[r²SCAN+rVV10] monoclinic TlAgSbBr₅ (C2/c, No. 15): mean Tl Bader volume = 32.2 Å³, mean Ag Bader volume = 23.6 Å³, mean Sb Bader volume = 20.7 Å³, mean Br Bader volume = 36.5 Å³
[r²SCAN+rVV10] tetragonal MgHg₂CdS₄ (I4̄2m, No. 121): mean Mg Bader volume = 6.4 Å³, mean Hg Bader volume = 25.0 Å³, mean Cd Bader volume = 20.4 Å³, mean S Bader volume = 30.0 Å³
[DFT (r2SCAN)] orthorhombic Hf₃In₅ (Cmmm, No. 65): mean Hf Bader volume = 18.5 Å³, mean In Bader volume = 23.6 Å³
[r²SCAN+rVV10] orthorhombic Pa₂Se₄Cl (Ima2, No. 46): mean Pa Bader volume = 20.2 Å³, mean Se Bader volume = 31.6 Å³, mean Cl Bader volume = 28.0 Å³
[DFT (r2SCAN)] rhombohedral Pb₂HgNpO₆ (R3, No. 146): mean Pb Bader volume = 21.7 Å³, mean Hg Bader volume = 18.0 Å³, mean Np Bader volume = 14.0 Å³, mean O Bader volume = 13.7 Å³
[DFT (r2SCAN)] monoclinic Eu₂Zn(BO₃)₂ (C2/m, No. 12): mean Eu Bader volume = 17.1 Å³, mean Zn Bader volume = 8.8 Å³, mean B Bader volume = 1.6 Å³, mean O Bader volume = 13.2 Å³
[r²SCAN+rVV10] triclinic C₃H₁₄FInN₂O₆P₂ (P1̄, No. 2): mean N Bader volume = 12.7 Å³, mean H Bader volume = 5.0 Å³, mean In Bader volume = 11.3 Å³, mean C Bader volume = 8.2 Å³, mean P Bader volume = 3.7 Å³, mean O Bader volume = 16.8 Å³
[DFT (r2SCAN)] tetragonal Pd₆InSn (P4/mmm, No. 123): mean Pd Bader volume = 16.3 Å³, mean In Bader volume = 14.7 Å³, mean Sn Bader volume = 15.4 Å³